Within r2SCAN, hexagonal Ba5O(PO4)3 [P6_3/m] is found to have a theoretical density of 4.65 g cm⁻³, an E_hull (compound itself excluded from the hull) of 47 meV per atom and a cohesive energy of the solid of 5.76 eV atom⁻¹.
The (111) surface of ScCu [Cmcm] was studied in r2SCAN, where its E_vac − E_F equals 3.64 eV.
Ni(BF4)F [Pnma] was studied in r2SCAN+U+rVV10, where its atomic volume equals 12.1 Å3/atom.
Within r2SCAN+rVV10, monoclinic GeSi11C12 [Pm] is found to have a compression modulus of 227 GPa.
The (20-1) surface of monoclinic CuGaTeS [Cc] was studied in r2SCAN, where its E_surf equals 0.41 J/m².
rhombohedral GdCuO3 [R-3c] was studied in HSE06, where its formation energy equals -1.94 eV atom⁻¹.
The (01-12) surface of trigonal Th3CN2 [P-3m1] was studied in the study of adsorption in HSE06+D4 (starting from r2SCAN's structures), where its HSE06+D4 adsorption energy of hydrogen equals -0.68 eV, its HSE06+D4 adsorption energy of nitrogen equals -1.77 eV and its E_ads(H) − E_ads(N) (HSE06+D4) equals 1.08 eV.
tetragonal Nb3Cd [P4/nmm] was studied in r2SCAN, where its net spin moment equals 0.00 μB per atom.
monoclinic LiBiW2O8 [P2/c] was studied in r2SCAN, where its atomic volume equals 12.7 Å3/atom.
Within r2SCAN, Hf6IrGa2 [I4/mcm] is found to have a formation energy of -0.53 eV atom⁻¹.
The (001) surface of monoclinic CsLa3SnTe3 [P2/m] was studied in r2SCAN+rVV10, where its E_surf equals 0.43 J/m².
The (100) surface of orthorhombic Mg5Mn2O8 [Immm] was studied in r2SCAN+U, where its E_surf equals 2.57 J/m².
Within r2SCAN, orthorhombic Cs2CaLa2Ti4O13 [Cmc2_1] is found to have a calculated E_g of 3.04 eV.
The (010) surface of orthorhombic Na2Ca9Sn3O4 [Cmmm] was studied in r2SCAN, where its adsorption energy of the undissociated NH3 molecule with the r²SCAN meta-GGA equals -0.77 eV.
Within r2SCAN+rVV10, orthorhombic Ba3Ag4Bi4 [Immm] is found to have a calculated E_g of 0.00 eV.
hexagonal SrIrO3 [P6_322] was studied in r2SCAN (remark: the magnetic order is undecided), where its net spin moment equals 0.00 μB per atom.
Within r2SCAN, trigonal GaAl3N4 [P3m1] is found to have a net spin moment of 0.00 μB per atom.
monoclinic Rb2GeBr4 [P2_1/m] was studied in HSE06, where its calculated E_g equals 4.04 eV.
double perovskite Ba2CaTeO6 was studied in r2SCAN, where its modulus of rigidity (G) equals 72 GPa and its Young's modulus equals 179 GPa.
tetragonal BaNi5Ga3 [P4/mmm] was studied in r2SCAN, where its theoretical density equals 7.46 g cm⁻³, its E_hull (compound itself excluded from the hull) equals 61 meV per atom, its cohesive energy of the solid equals 4.05 eV atom⁻¹ and its D(E_F) equals 0.70 per eV per atom.
Within r2SCAN, orthorhombic Sr2ZrGeO6 [Ima2] is found to have a theoretical density of 5.52 g cm⁻³, an E_hull (compound itself excluded from the hull) of 67 meV per atom and a cohesive energy of the solid of 6.01 eV atom⁻¹.
Within HSE06, tetragonal InAlS2 [I4/mcm] is found to have a formation energy of -0.88 eV atom⁻¹.
Within HSE06, Ba3HfO5 [I4/mcm] is found to have a calculated E_g of 4.20 eV.
Within r2SCAN, hexagonal Ga2S3 [P6_3cm] is found to have an ε_∞ (r2SCAN) of 4.20. Measurements on Ga2S3 (γ, F-43m) find an electronic permittivity of 5.8 (298 K, infrared reflectivity).
Within r2SCAN, the (061) surface of VW [Cmmm] is found to have an E_surf of 3.52 J/m².
Within r2SCAN, rhombohedral CrFe3Co4 [R-3m] is found to have a modulus of rigidity (G) of 129 GPa and a Young's modulus of 321 GPa.
Within r2SCAN, the (100) surface of monoclinic Cu2PdO4 [C2/m] (slab: large) is found to have a fluorine adsorption energy calculated with the r²SCAN functional of 2.27 eV.
Within r2SCAN, orthorhombic LaEuN3 [Cmcm] is found to have an atomic volume of 15.7 Å3/atom.
The (100) surface of fcc Sr was studied in r2SCAN+rVV10, where its E_vac − E_F equals 2.65 eV. Experiment gives Sr (Fm-3m) a work function of 2.6 eV (value at 0 K).
The (111) surface of triclinic KBiO(SO4) [P-1] was studied in r2SCAN, where its E_surf equals 0.27 J/m².
The (001) surface of tetragonal Ba4GeTe2 [I-42d] was studied in r2SCAN+rVV10, where its E_surf equals 0.60 J/m².
Within HSE06, orthorhombic CuNbMo2Se6 [Cmc2_1] is found to have a calculated lowest direct bandgap of 0.99 eV.